## MnPt2Se6, neutral Se vacancy (next to 1 Mn and 2 Pt) in a sheet, 27-atom cell
r²SCAN results
electron affinity: 5.37 eV

## (001) clinopyroxene NaFeGe2O6 surface, 5.3 Å slab
HSE results
remark: not the ground state
electron affinity: 5.03 eV